Computed values

formula & symmetry & case & theory & remark & result \\
\hline
gas-phase dissociation TeMe(NEt2)⁻ (in loosely held pieces) → Te(NEt2) + CH3⁻ & - & - & ωB97M-V//ωB97X-D3(BJ) & not checked against measurements & dissociation energy (T = 0 K) 2.40 eV \\
c-boron nitride & - & Mg-for-B substitution next to a N monovacancy, charge +1, spin 1/2, about C3v symmetry, nucleus: B with 4 N at 1.55 to 1.57 Å, 2.58 Å from the atom with the most spin, mean of 3 alike & r2SCAN on HSE06 geometries & the sign means little, as η is near 1 & ¹¹B nuclear quadrupole coupling eQV_zz/h -0.34 MHz \\
InAl7N8 & Cm & Ce on Al's site, an ordered alloy, on the 2a site with 4 N neighbours at a mean 1.91 Å, with the pure elements as reservoirs & rev-vdW-DF2 with HSE06 band edges & not converged with the cell's size; not checked against measurements & ΔH$_{f}$ (E$_{F}$ = E$_{VBM}$ + E$_{g}$/2) 2.19 eV; thermodynamically stable charge state at E$_{F}$ = E$_{VBM}$ + E$_{g}$/2 1 e \\
cubic ZnS (F-43m) with Ga on 3.12% of the Zn sites (8.0×10²⁰ cm⁻³) & - & periodic array of neutral dopants, at the undoped r2SCAN lattice, no spin-orbit coupling & r2SCAN & not checked against measurements; its carriers are neither clearly free nor bound & conduction electron group velocity as a fraction of the undoped band's at the filling level for one electron per dopant atom, corrected for folding by the dopant superlattice 0.94; fraction of spectral weight remaining in the unfolded conduction band at the one-electron-per-dopant filling level 82 %; proportion of conduction-band wavefunction weight on Ga sites at E$_{F}$ assuming one electron per dopant 2.2 %; percentage contribution of the replaced atom to the undoped conduction band, at the level it would fill to if each dopant gave one electron 1.4 % \\
zinc-blende indium monophosphide & - & O-for-P substitution next to a P antisite on the In site, charge +1, C3v symmetry, local vibrational mode: the 4th highest of 7 found about its light atoms, mostly of atoms other than the defect's O and P, in a phonon gap & r2SCAN & further local modes may be missing & weight in the mode's kinetic energy distribution (KED) of a single P at 2.27 Å from the defect P, highest of 3 such atoms 0.30; fraction of the mode's kinetic energy on one P atom 2.27 Å from the defect P (2nd largest among 3 such atoms) 0.28; weight in the mode's kinetic energy distribution (KED) of a single P at 2.27 Å from the defect P, 3rd highest of 3 such atoms 0.28 \\
rutile TiO$_{2}$ codoped with 3 Ta_Ti and 1 Li_Ti per 16 f.u. & - & lowest arrangement found, stress-free, space group Cm, the ideal rutile cell's axes a ≤ b, single domain at 0 K and fixed strain & LDA & the same calculation in r2SCAN+rVV10 missed its lab check; the rutile cell can't hold a distortion that may lower it; functionals disagree on how polar it is; the cell is polar, so this may be a frozen ferroelectric's response; undoped rutile TiO2 comes out much too soft & large-signal permittivity along b over ±1 MV/cm 129; polarization change ΔP along b under a field of 1 MV/cm applied in the stiffer sense 11.26 μC/cm²; stored energy density ∫E dP from 0 to 1 MV/cm along b, on the stiffer side of the P–E curve 5.25 J/cm³; P$_{ind}$ along b at 1 MV/cm (softer field polarity) 11.47 μC/cm²; volumetric capacitive energy density at 1 MV cm⁻¹ along b, for the field sign giving the larger induced polarization 5.36 J/cm³ \\
layered hexagonal (held flat) Zn0.67Mg0.33O with Al on 12.5% of the cation sites and compensating vacancies on 6.25% of the cation sites & - & stress-free, one quasi-random Zn23Mg16Al6O48 cell & r2SCAN & not checked against measurements & relative energy with respect to the wurtzite phase 10.0 meV per formula unit \\
rhombohedral lanthanum aluminium oxide & - & Hf-for-Al substitution next to an O monovacancy, charge +1 & r2SCAN & the vacancy's electrons may be shared out unevenly & average Bader charge of 2 O atoms 3.4 Å from the defect center -1.57 e; average Bader charge of 2 La atoms 4.0 Å from the defect center 2.15 e \\